Simulation summary

Calculations on AuBLaPt3 (space group P6/mmm, #191) with DFT-r2SCAN (remark: metallic, and in good metals electrons carry most of the heat) yield a bulk modulus divided by modulus of rigidity of 3.12, a longitudinal sound velocity v_L of 4.02 km s⁻¹, a shear wave velocity of 1.91 km s⁻¹, a mean sound velocity v_m of 2.15 km s⁻¹, a Debye characteristic temperature of 248 K and a minimum lattice thermal conductivity of 0.66 W/mK.
Calculations on half-Heusler IrSbTi with DFT-r2SCAN yield a bulk modulus divided by modulus of rigidity of 2.41, a longitudinal sound velocity v_L of 5.06 km s⁻¹, a shear wave velocity of 2.62 km s⁻¹, a mean sound velocity v_m of 2.93 km s⁻¹, a Debye characteristic temperature of 325 K and a minimum lattice thermal conductivity of 0.80 W/mK.
With DFT-r2SCAN, we obtain for VPd2Cu2 (space group C2/m) (remark: metallic, and in good metals electrons carry most of the heat) a bulk modulus divided by modulus of rigidity of 2.56, a longitudinal sound velocity v_L of 5.09 km s⁻¹, a shear wave velocity of 2.58 km s⁻¹, a mean sound velocity v_m of 2.90 km s⁻¹, a Debye characteristic temperature of 364 K and a minimum lattice thermal conductivity of 1.0 W/mK.
With DFT-r2SCAN, we obtain for SeY2Zn2 (space group R-3m, #166) (remark: metallic, and in good metals electrons carry most of the heat) a bulk modulus divided by modulus of rigidity of 2.09, a longitudinal sound velocity v_L of 4.62 km s⁻¹, a shear wave velocity of 2.50 km s⁻¹, a mean sound velocity v_m of 2.79 km s⁻¹, a Debye characteristic temperature of 296 K and a minimum lattice thermal conductivity of 0.68 W/mK.
With DFT-r2SCAN, we obtain for ordered Ge0.0625Si0.9375 (space group P1, #1) a bulk modulus divided by modulus of rigidity of 1.40, a longitudinal sound velocity v_L of 8.59 km s⁻¹, a shear wave velocity of 5.19 km s⁻¹, a mean sound velocity v_m of 5.74 km s⁻¹, a Debye characteristic temperature of 626 K and a minimum lattice thermal conductivity of 1.4 W/mK.
With DFT-r2SCAN, we obtain for SrMg2Ag2Sn2 (space group R-3m) (remark: metallic, and in good metals electrons carry most of the heat) a bulk modulus divided by modulus of rigidity of 1.76, a longitudinal sound velocity v_L of 3.85 km s⁻¹, a shear wave velocity of 2.19 km s⁻¹, a mean sound velocity v_m of 2.43 km s⁻¹, a Debye characteristic temperature of 250 K and a minimum lattice thermal conductivity of 0.54 W/mK.
Calculations on CaFPRu (space group P4/nmm, #129) with DFT-r2SCAN (remark: metallic, and in good metals electrons carry most of the heat) yield a bulk modulus divided by modulus of rigidity of 2.00, a longitudinal sound velocity v_L of 5.72 km s⁻¹, a shear wave velocity of 3.13 km s⁻¹, a mean sound velocity v_m of 3.49 km s⁻¹, a Debye characteristic temperature of 414 K and a minimum lattice thermal conductivity of 1.1 W/mK.
Calculations on Al3Ge3La (space group R-3, #148) with DFT-r2SCAN (remark: metallic, and in good metals electrons carry most of the heat) yield a bulk modulus divided by modulus of rigidity of 1.52, a longitudinal sound velocity v_L of 5.20 km s⁻¹, a shear wave velocity of 3.08 km s⁻¹, a mean sound velocity v_m of 3.41 km s⁻¹, a Debye characteristic temperature of 354 K and a minimum lattice thermal conductivity of 0.77 W/mK.
With DFT-r2SCAN, we obtain for GePtS (space group Pca21, #29) a bulk modulus divided by modulus of rigidity of 1.71, a longitudinal sound velocity v_L of 5.20 km s⁻¹, a shear wave velocity of 2.98 km s⁻¹, a mean sound velocity v_m of 3.32 km s⁻¹, a Debye characteristic temperature of 383 K and a minimum lattice thermal conductivity of 0.94 W/mK.
With DFT-r2SCAN, we obtain for FeGe4Ni3Y2 (space group P-4m2, #115) (remark: metallic, and in good metals electrons carry most of the heat) a bulk modulus divided by modulus of rigidity of 2.35, a longitudinal sound velocity v_L of 5.22 km s⁻¹, a shear wave velocity of 2.72 km s⁻¹, a mean sound velocity v_m of 3.04 km s⁻¹, a Debye characteristic temperature of 360 K and a minimum lattice thermal conductivity of 0.93 W/mK.
Calculations on CFe2GeSiZr2 (space group Cm, #8) with DFT-r2SCAN (remark: metallic, and in good metals electrons carry most of the heat) yield a bulk modulus divided by modulus of rigidity of 1.72, a longitudinal sound velocity v_L of 6.53 km s⁻¹, a shear wave velocity of 3.74 km s⁻¹, a mean sound velocity v_m of 4.16 km s⁻¹, a Debye characteristic temperature of 509 K and a minimum lattice thermal conductivity of 1.3 W/mK.
With DFT-r2SCAN, we obtain for AlMgZn (space group Pnma, #62) (remark: metallic, and in good metals electrons carry most of the heat) a bulk modulus divided by modulus of rigidity of 1.97, a longitudinal sound velocity v_L of 5.58 km s⁻¹, a shear wave velocity of 3.07 km s⁻¹, a mean sound velocity v_m of 3.42 km s⁻¹, a Debye characteristic temperature of 392 K and a minimum lattice thermal conductivity of 0.96 W/mK.
Calculations on MgNbRuIn (space group F-43m) with DFT-r2SCAN yield a bulk modulus divided by modulus of rigidity of 3.05, a longitudinal sound velocity v_L of 5.17 km s⁻¹, a shear wave velocity of 2.47 km s⁻¹, a mean sound velocity v_m of 2.77 km s⁻¹, a Debye characteristic temperature of 322 K and a minimum lattice thermal conductivity of 0.86 W/mK.
Calculations on La4O19Re6 (space group I23, #197) with DFT-r2SCAN (remark: metallic, and in good metals electrons carry most of the heat) yield a bulk modulus divided by modulus of rigidity of 2.01, a longitudinal sound velocity v_L of 5.01 km s⁻¹, a shear wave velocity of 2.74 km s⁻¹, a mean sound velocity v_m of 3.06 km s⁻¹, a Debye characteristic temperature of 389 K and a minimum lattice thermal conductivity of 1.1 W/mK.
Calculations on Ga2MgS4 (space group C2/c, #15) with DFT-r2SCAN yield a bulk modulus divided by modulus of rigidity of 1.61, a longitudinal sound velocity v_L of 5.07 km s⁻¹, a shear wave velocity of 2.95 km s⁻¹, a mean sound velocity v_m of 3.28 km s⁻¹, a Debye characteristic temperature of 353 K and a minimum lattice thermal conductivity of 0.80 W/mK.
With DFT-r2SCAN, we obtain for Pd5SeTl (space group P4/mmm, #123) (remark: metallic, and in good metals electrons carry most of the heat) a bulk modulus divided by modulus of rigidity of 3.98, a longitudinal sound velocity v_L of 4.04 km s⁻¹, a shear wave velocity of 1.75 km s⁻¹, a mean sound velocity v_m of 1.98 km s⁻¹, a Debye characteristic temperature of 230 K and a minimum lattice thermal conductivity of 0.64 W/mK.